First-principles data

DD-PBE0 on HSE06 geometries gives a calcium-on-indium substitution in bixbyite In₂O₃ (Ia3̄, no. 206) (charge 0, spin 1/2, on the In site with 6 O at a mean 2.18 Å, about C1 symmetry, nucleus: In with 6 O at 2.13 to 2.20 Å, 2.16 Å from the atom with the most spin) (remark: a lower, rearranged state exists; the isotropic part lacks core polarization) an isotropic hyperfine coupling constant a_iso for ¹¹⁵In of -138 MHz and a ¹¹⁵In anisotropic HF coupling A_aniso (A∥ = A_iso + 2A_aniso) of -3.34 MHz.

r2SCAN on HSE06 geometries gives the vacancy–tin complex (V_Ga–Sn_Ga) in monoclinic InGaZnO₄ (P2/m, no. 10) (Ga and Zn ordered in rows, charge -1, spin 1/2, about C1 symmetry, nucleus: In with 6 O at 2.09 to 2.25 Å, 4.81 Å from the atom with the most spin) (remark: this charge is never the stable one; the isotropic part lacks core polarization) an isotropic hyperfine coupling constant a_iso for ¹¹⁵In of -28.0 MHz and a ¹¹⁵In anisotropic HF coupling A_aniso (A∥ = A_iso + 2A_aniso) of 0.65 MHz.

DD-PBE0 on HSE06 geometries gives In on Zn's site next to a vacancy of Zn in wurtzite ZnO (P63mc) (charge 0, spin 1/2, about C1 symmetry, nucleus: In with 4 O at 1.98 to 2.16 Å, part of the defect, 4.56 Å from the atom with the most spin) (remark: the isotropic part lacks core polarization) an isotropic hyperfine coupling constant a_iso for ¹¹⁵In of -3.73 MHz and a ¹¹⁵In anisotropic HF coupling A_aniso (A∥ = A_iso + 2A_aniso) of 0.13 MHz.

DD-PBE0 on HSE06 geometries predicts that interstitial P in zinc-blende InP (F-43m) (charge +2, spin 1/2, about C3v symmetry, nucleus: In with 5 P at 2.50 to 2.91 Å, 2.91 Å from the atom with the most spin, mean of 3 alike) (remark: this charge is never the stable one; the isotropic part lacks core polarization) has an isotropic hyperfine coupling constant a_iso for ¹¹⁵In of 86.5 MHz and a ¹¹⁵In anisotropic HF coupling A_aniso (A∥ = A_iso + 2A_aniso) of -1.15 MHz.

r2SCAN on HSE06 geometries predicts that Al on Si's site next to In on Si's site in diamond cubic Si (Fd-3m) (charge -1, spin 1/2, about C3v symmetry, nucleus: In with 3 Si at 2.52 Å and 1 Al at 2.71 Å, part of the defect, 2.71 Å from the atom with the most spin) (remark: the isotropic part lacks core polarization; in a test radical the isotropic part was over 25% off the all-electron value) has an isotropic hyperfine coupling constant a_iso for ¹¹⁵In of -21.4 MHz and a ¹¹⁵In anisotropic HF coupling A_aniso (A∥ = A_iso + 2A_aniso) of 141 MHz.